Calculated properties

Q: What does PBEsol on HSE06 geometries give for a defect pair of substitutional gallium on the tin site and substitutional gallium on the tin site in rutile SnO2 (P42/mnm, #136) (charge -1, spin 1/2, about Cs symmetry, nucleus: Sn with 6 O at 2.06 to 2.09 Å, 4.76 Å from the atom with the most spin, mean of 2 alike) (remark: the isotropic part lacks core polarization)?
A: The isotropic ¹¹⁹Sn hyperfine coupling a is 26.5 MHz and the axial ¹¹⁹Sn hyperfine coupling b (A∥ = a + 2b) is -0.40 MHz.